Crystal; Space group; Functional; Lowest zone-centre optic mode frequency (negative when imaginary) [cm-1]
TaV4; C2/m; PET-OMAD-S (machine-learned potential); 82.69
Ta2VC3; P-3m1, No. 164; PET-OMat-S (machine-learned potential); 91.20
Al2AsSb; P3m1; PET-OMat-S (machine-learned potential); 58.70
ZnSnPAs; R3m, No. 160; PET-OMAD-S (machine-learned potential); 45.37
K2Pb2Si2O7; P-3, No. 147; MACE-MPA-0 (machine-learned potential); 42.50
Mo3CrN4; P-6m2, No. 187; SevenNet-l3i5 (machine-learned potential); -88.64
InGaAlAs3; Imm2, No. 44; PET-OMat-S (machine-learned potential); 56.67
GeSb2Se2Te2; R3m, No. 160; rev-vdW-DF2; 41.12
Ag2Cu2Al; I4mm; PET-OMAD-S (machine-learned potential); 97.73
PbSnI6; R3, No. 146; PET-OMAD-S+D3(BJ) (machine-learned potential); 31.44
InGa2Al2As5; Cm, No. 8; PET-OMAD-S (machine-learned potential); 49.91
VNbC2; P-6m2, No. 187; DFT (PBEsol); 180.7